Calculated properties

Q: What does RPBE at r²SCAN's lattice give for Al on La's site next to a vacancy of O in hexagonal La2O3 in P-3m1 (charge -1, at a 4-fold site of O, C1 but nearly Cs symmetry)?
A: The mean distance from Al to 3 O neighbours (for the defect's Al) is 1.874 Å.